{"compound": "CuPt-ordered InGaSb₂", "method": "PBE", "remark": "doubtful", "elastic stiffness constant C44 [GPa]": 17.98, "Poisson's ratio (Voigt–Reuss–Hill average)": 0.304, "longitudinal sound speed in the polycrystalline material [km s⁻¹]": 3.440, "polycrystalline shear wave velocity [km s⁻¹]": 1.824, "Debye characteristic temperature from elastic data [K]": 188.6}
{"compound": "Ir1 Ru2(0001)", "space_group": "P-3m1", "system": "6.6 Å film", "method": "optB88-vdW", "density of states within about 0.2 eV of the Fermi energy [states/eV per atom]": 1.024}
{"compound": "hafnium titanate(110)", "space_group": "I4₁md", "system": "4.7 Å film", "method": "PBEsol", "surface energy γ [J m-2]": 1.0}
{"compound": "Li2TiO3", "space_group": "Immm", "system": "neutral Ti vacancy, 30-atom cell", "method": "r2SCANh", "calculated width of the largest electronic gap close to E_F [eV]": 3.048, "calculated occupied-unoccupied gap [eV]": 0.000, "net spin magnetization integrated over the cell [μB]": 4, "highest spin magnetic moment among all atomic sites [μB]": 0.501}
{"compound": "HfZrN2", "space_group": "R-3m", "system": "(10-10) surface, 5.5 Å film", "method": "PBE", "remark": "doubtful: it includes the strain energy of another functional's geometry", "surface energy γ [J m-2]": 2.7}
{"compound": "platinum disulphide", "space_group": "P-3m1", "system": "2D sheet, 2 layers", "method": "r2SCAN", "E_vac − E_CBM [eV]": 4.8}
{"compound": "D019 MoCo₃", "system": "substitutional copper on the cobalt site, 1 in 18", "method": "r2SCAN+rVV10", "density of states within about 0.4 eV of the Fermi energy [states/eV per atom]": 0.710, "spin polarisation in the vicinity of the Fermi level [%]": 7.68, "net spin magnetization integrated over the cell [μB]": 11.08, "highest spin magnetic moment among all atomic sites [μB]": 1.130}
{"compound": "Al1 Ga3 In4 S3 Se5", "space_group": "Pm", "method": "HSE06@PBE", "calculated E_g [eV]": 1.4}
{"compound": "C2 Nb1 W1", "space_group": "P-6m2", "system": "neutral tungsten monovacancy, 32-atom cell", "method": "PBEsol", "density of states within about 0.4 eV of the Fermi energy [states/eV per atom]": 0.284}
{"compound": "Ge1 S1 Se1", "space_group": "P2₁/m", "system": "2D sheet, 3 layers", "method": "vdW-DF-cx", "density of states within about 0.2 eV of the Fermi energy [states/eV per atom]": 0.108}
{"compound": "As2 Ba1 Co1 Fe1", "space_group": "I-4m2", "system": "substitutional nickel on the iron site, 1 in 5", "method": "PBE", "energy of substitution [eV]": 0.0}
{"compound": "Pb1 S2 Sn1(10-10)", "space_group": "R-3m", "system": "8.3 Å film", "method": "LDA", "E_vac − E_CBM [eV]": 4.4}
{"compound": "Al1 Co2 Cu1", "space_group": "C2/c", "method": "r2SCAN", "density of states within about 0.2 eV of the Fermi energy [states/eV per atom]": 0.537, "spin polarisation in the vicinity of the Fermi level [%]": -43.38, "highest spin magnetic moment among all atomic sites [μB]": 1.657}
{"compound": "monoclinic hafnium(IV) oxide(001)", "system": "10.4 Å film", "method": "PBEsol", "surface energy γ [J m-2]": 1.7}
{"compound": "Cd1 Cl1 Hg1 P1", "space_group": "R3m", "method": "PBE+D3(BJ)", "bulk elastic modulus [GPa]": 30}
{"compound": "Hf3 O8 Zr1", "space_group": "I-42m", "system": "neutral hafnium monovacancy (site 1 of 2), 24-atom cell, from the pure elements", "method": "PET-OMat-S+D3(BJ) (machine-learned potential)", "E_form [eV]": 16.7}